Calculations on BaMn₃O₆ in C2/m, monoclinic with r2SCAN meta-GGA yield a bulk modulus of 80 GPa.
With r2SCAN+D4, we obtain for SbAsSe3 in Pnma a bulk modulus of 30 GPa.
Calculations on Ti3SnO8 in Immm with r2SCAN+U yield a bulk modulus of 227 GPa.
Calculations on Y₅Zr₃N₈ in R-3m, rhombohedral with r2SCAN meta-GGA yield a bulk modulus of 204 GPa.
With GGA-PBEsol, we obtain for Sc₈Ti₉RhB₃₆ in R-3m, rhombohedral a bulk modulus of 234 GPa.
With r2SCAN meta-GGA, we obtain for Co4Ir3 in R-3m a bulk modulus of 258 GPa.
With r2SCAN meta-GGA, we obtain for ZrTi₃N in Pm-3m, cubic a bulk modulus of 154 GPa.
With r2SCAN meta-GGA, we obtain for Mn₄Co₃ in R-3, rhombohedral a bulk modulus of 170 GPa.
With r2SCAN meta-GGA, we obtain for ThAsTe in P4/nmm, tetragonal a bulk modulus of 78 GPa.
With r2SCAN meta-GGA, we obtain for Ba₃FeTa₂O₉ in P-3m1, trigonal a bulk modulus of 149 GPa.
Calculations on MnZr2N3 in C2/m with r2SCAN meta-GGA yield a bulk modulus of 221 GPa.
Calculations on kotulskite (PdTe) in P63/mmc with DFT-LDA yield a bulk modulus of 126 GPa.
Calculations on Sr2Pt7AlP3 in I-4m2 with r2SCAN meta-GGA yield a bulk modulus of 157 GPa.
With r2SCAN+rVV10, we obtain for Ga₂AlAsTe₃ in Cc, monoclinic a bulk modulus of 41 GPa.
Calculations on CsBiZnTe3 in Cmcm with r2SCAN+rVV10 yield a bulk modulus of 22 GPa.
With r2SCAN meta-GGA, we obtain for LiZn₂Ga in Fm-3m, cubic a bulk modulus of 65 GPa.
Calculations on Nb7Ga24Sb in P4/mmm with r2SCAN meta-GGA yield a bulk modulus of 123 GPa.
Calculations on Hf₅N₄ in P-3m1, trigonal with r2SCAN meta-GGA yield a bulk modulus of 246 GPa.
Calculations on Sc4C2Cl5 in C2/m with r2SCAN+rVV10 yield a bulk modulus of 44 GPa.
With r2SCAN meta-GGA, we obtain for TiNiAs in Pnma a bulk modulus of 177 GPa.
With r2SCAN meta-GGA, we obtain for W₂MnB₂ in P4/mbm, tetragonal a bulk modulus of 313 GPa.
Calculations on Ba₂ZnMoO₆ in R-3m, rhombohedral with r2SCAN+U yield a bulk modulus of 123 GPa.
With r2SCAN meta-GGA, we obtain for PbMgF₆ in R-3, rhombohedral a bulk modulus of 24 GPa.
Calculations on tetragonal Zr₂Fe with r2SCAN meta-GGA yield a bulk modulus of 102 GPa.